1. powellite (CaMoO4), (001)-oriented surface, film thickness 8.5 Å: r2SCAN E_vac − E_CBM 4.0 eV
2. tetragonal TaRuRh2 in P4/mmm, No. 123: HSE06 DOS within ~0.4 eV of E_F 0.496 states/eV per atom
3. orthorhombic CoTeMoO6 in P2_12_12, No. 18, two-dimensional crystal, 1L: HISS (remark: not the ground state) ionisation energy 8.8 eV
4. tetragonal Al2CO in I-42d, No. 122: GAM volume per atom 11 Å3/atom
5. monoclinic MgCdI4 in P2/m, No. 10, two-dimensional crystal, 1L: HSE06+D3 calculated energy gap 3.3 eV
6. tetragonal Cs2InCrI5Cl in I4mm, No. 107: PBEsol (remark: not the ground state) hole effective mass (harmonic mean over directions) 0.464 m_e, highest Γ-point phonon frequency of the simulation cell 265.2 cm^-1, largest local spin magnetic moment μ_spin 2.892 Bohr magnetons
7. rhombohedral Y2MnSnO6 in R3, No. 146, Bi incorporated on the Y sublattice (Bi(Y)) (site 2 of 2), substituted fraction x = 1/8: HSE06 calculated widest gap in the density of states around E_F 3.318 eV, calculated HOMO-LUMO gap 3.318 eV, net spin magnetization integrated over the cell 20 Bohr magnetons, largest local spin magnetic moment μ_spin 4.563 Bohr magnetons
8. Cd5HgS3Te3 in Cm: PBEsol (remark: doubtful: the gap is so narrow that the bands may be inverted) electron effective mass m* 0.04 m_e
9. InNiO3 in R3c, (11-20) surface, 10.4 Å film: r2SCAN+rVV10 calculated energy gap 0.0 eV
10. tetragonal Li2MgGeTe4 in I-4, No. 82: HSE06 calculated widest gap in the density of states around E_F 1.922 eV, calculated HOMO-LUMO gap 1.922 eV
11. rhombohedral CoAuSn4(11-20) slab in R-3m, No. 166, film thickness 13.4 Å: HSEsol work function Φ 4.5 eV
12. orthorhombic LaPtAuAl5(010) slab in Imm2, No. 44, film thickness 10.9 Å: r2SCAN (remark: doubtful) DOS within ~0.2 eV of E_F 0.395 states/eV per atom